DFT results

Compound	Space group	Case	Method	Remark	Result
GaSe	-	Ga_Se^{0} defect in a sheet, 36-atom cell	PBEsol+D3(BJ)	doubtful	net spin magnetisation per cell 0.998 μB
Ca2Mg4AsBi3	P3m1	neutral Bi vacancy (site 3 of 3), 30-atom cell	PBEsol	doubtful	net spin magnetisation per cell 0.499 μB; largest atomic spin magnetic moment 0.015 μB
trigonal Ga4Se3Te	P3m1, no. 156	As_Se defect (site 2 of 3), 16.7% As	r2SCAN+D3(BJ)	doubtful	net spin magnetisation per cell 0.108 μB; largest atomic spin magnetic moment 0.041 μB
orthorhombic BeBr2	Ibam, no. 72	B_Be defect, 10% B	PBE+D3(BJ)	-	net spin magnetisation per cell 0.999 μB; largest atomic spin magnetic moment 0.325 μB
orthorhombic Ge3N8Si3	Imm2, no. 44	B_Ge defect (6-fold site), 1 in 6	LDA	-	net spin magnetisation per cell 0.985 μB; largest atomic spin magnetic moment 0.137 μB
ilmenite-type LiNbO3	R-3	neutral Nb vacancy, 40-atom cell	PBEsol	-	net spin magnetisation per cell 4.999 μB; largest atomic spin magnetic moment 0.804 μB
layered LiCoO2	R-3m	neutral H interstitial, 28-atom cell	PBEsol	-	net spin magnetisation per cell 0.994 μB; largest atomic spin magnetic moment 0.277 μB
monoclinic O2Si	C2, no. 5	Ga_Si defect (site 3 of 4), 12.5% Ga	PBE	-	net spin magnetisation per cell 1 μB; largest atomic spin magnetic moment 0.215 μB
trigonal GaIn5N6	P3m1, no. 156	V_N^{0} defect (site 2 of 6), 36-atom cell	PBE	doubtful	net spin magnetisation per cell 0.118 μB; largest atomic spin magnetic moment 0.010 μB
trigonal Ge5Si7	P3m1, no. 156	V_Ge^{0} defect (site 1 of 5), 36-atom cell	LDA	doubtful	net spin magnetisation per cell 0.489 μB; largest atomic spin magnetic moment 0.076 μB
monoclinic Al4N6ScY	Cm, no. 8	C_N defect (next to 3 Al and 1 Sc), 1 in 18	PBE	-	net spin magnetisation per cell 0.998 μB; largest atomic spin magnetic moment 0.320 μB
Na2O4S-V	-	Cl_O defect, 1 in 16	r2SCAN	-	net spin magnetisation per cell 1 μB; largest atomic spin magnetic moment 0.128 μB
tetragonal CoLaSi	P4/nmm, no. 129	H_i^{0} defect, 24-atom cell	PBE	doubtful	net spin magnetisation per cell 1.948 μB
rhombohedral AlInO6Sc2	R3, no. 146	Mo_In defect, 1 in 4	PBE	-	net spin magnetisation per cell 3.001 μB; largest atomic spin magnetic moment 2.252 μB
Bi2Sb2SeTe5	-	neutral Te-on-Sb antisite (next to 6 Te) in a sheet, 20-atom cell	r2SCAN	doubtful	net spin magnetisation per cell 0.333 μB; largest atomic spin magnetic moment 0.104 μB
InAlSb2	R3m	neutral Al vacancy, 28-atom cell	PBEsol	doubtful	net spin magnetisation per cell 0.343 μB; largest atomic spin magnetic moment 0.021 μB
monoclinic AlGaInP3	Cm, no. 8	Al_P^{0} defect (next to 2 Al, 1 Ga and 1 In), 36-atom cell	LDA	doubtful	net spin magnetisation per cell 0.000 μB
Sb2SSeI2	P21/m	Ti substituting for Sb (3-fold site), 1 in 8	PBE+D3(BJ)	-	net spin magnetisation per cell 0.997 μB; largest atomic spin magnetic moment 0.738 μB
tetragonal Br2CsLi	P4/nmm, no. 129	V_Br^{0} defect (6-fold site), 32-atom cell	PBE	-	net spin magnetisation per cell 0.999 μB; largest atomic spin magnetic moment 0.016 μB
trigonal Ga3InSSe3	P3m1, no. 156	Cd_In defect, under +2% of biaxial strain in the (0001) plane (on the ordered crystal's own axes), 1 in 4	r2SCAN+rVV10	doubtful	net spin magnetisation per cell 0.000 μB; largest atomic spin magnetic moment 0.000 μB
olivine-type Mn2S4Si	-	Au_Mn defect (site 2 of 2), 1 in 8	PBE	-	net spin magnetisation per cell 34 μB; largest atomic spin magnetic moment 4.204 μB
tetragonal perovskite O3PbTi	-	Ag_Pb defect, 25% Ag	TASK	doubtful	net spin magnetisation per cell 0.005 μB; largest atomic spin magnetic moment 0.001 μB
trigonal Ga5InN6	P3m1, no. 156	Pb_Ga defect (site 1 of 5), 1 in 15	PBE	doubtful: the moment doesn't fit the electron count, so bands are partly filled on this k-mesh	net spin magnetisation per cell 0.875 μB; largest atomic spin magnetic moment 0.142 μB
Zn2TiO4	P4122	Cu substituting for Zn (4-fold site), 1 in 8	PBE	doubtful	net spin magnetisation per cell 1 μB; largest atomic spin magnetic moment 0.562 μB
trigonal Al2Ga3InN6	P3m1, no. 156	V_N^{0} defect (site 4 of 6), 36-atom cell	PW91	doubtful	net spin magnetisation per cell 1 μB
tetragonal Ba2O6TiZr	P4mm, no. 99	N_O defect (next to 1 Ti), 1 in 24	PBE	-	net spin magnetisation per cell 1 μB; largest atomic spin magnetic moment 0.719 μB
rhombohedral Cl3Cr	-	V_Cl^{0} defect, 32-atom cell	rev-vdW-DF2	-	net spin magnetisation per cell 25 μB; largest atomic spin magnetic moment 3.171 μB
monoclinic GeSi2	C2/m, no. 12	V_Si^{0} defect (site 3 of 4), 72-atom cell	r2SCAN	doubtful	net spin magnetisation per cell 0.250 μB; largest atomic spin magnetic moment 0.049 μB
Ruddlesden–Popper Sr3Ti2O7	I4/mmm	neutral O vacancy (site 3 of 3), 24-atom cell	PBE	doubtful	net spin magnetisation per cell 0.368 μB; largest atomic spin magnetic moment 0.052 μB
Na4Cl3Br	Immm	Se substituting for Cl (site 1 of 2), under -0.75% of biaxial strain in the (100) plane, 8.33% Se	PBE+D3(BJ)	-	net spin magnetisation per cell 1.002 μB; largest atomic spin magnetic moment 0.478 μB
phoenicochroite (CrO5Pb2)	-	Cr_Pb^{0} defect (5-fold site), 32-atom cell	r2SCAN+rVV10	-	net spin magnetisation per cell 4 μB; largest atomic spin magnetic moment 2.363 μB
tetragonal FeTe	P4/nmm, no. 129	V_Fe^{0} defect, 32-atom cell	r2SCAN+rVV10	doubtful	net spin magnetisation per cell 40.89 μB